Simulation summary

| Compound | Symmetry | Theory | Elastic stiffness coefficient c44 [GPa] | Largest local magnetic moment (spin contribution) [Bohr magnetons] | Poisson's ratio (Voigt–Reuss–Hill average) | Speed of sound (longitudinal, polycrystalline) [km s⁻¹] | Transverse sound velocity vt of the polycrystalline aggregate [km s⁻¹] | Debye temperature from elastic wave velocities [K] | lab value |
|---|---|---|---|---|---|---|---|---|---|
| C15 HfCo2 | Fd-3m | DFT (r2SCAN) | 105.7 | 1.327 | 0.288 | 5.038 | 2.748 | 382.0 | Debye temperature = 368 K (from elastic constants) |